First-principles data

## trigonal AlAu (P-31m), cadmium-on-aluminum substitution, 1 in 18
r²SCAN+SOC results
electronic density of states near the Fermi level (within about 0.4 eV): 0.214 states/eV per atom

## Ge3Si8C (Cm), neutral Ge vacancy (next to 1 C), 36-atom cell
DFT (PBEsol) results
electronic density of states near the Fermi level (within about 0.4 eV): 0.181 states/eV per atom

## orthorhombic InAu3 (Fmmm)
DFT (PBEsol) results
electronic density of states near the Fermi level (within about 0.4 eV): 0.306 states/eV per atom

## hexagonal SnZnNb4C2 (P-6m2), neutral tin-on-niobium antisite (site 1 of 2), 32-atom cell
r²SCAN+D3(BJ)-ATM results
electronic density of states near the Fermi level (within about 0.4 eV): 0.490 states/eV per atom